* AuAgSn4 in No. 123: r2SCAN DOS within ~0.4 eV of E_F 0.446 states/eV per atom
* Cr2TaMoC4 in No. 25, Pmm2 order with 44% unlike pairs: TM DOS within ~0.4 eV of E_F 0.494 states/eV per atom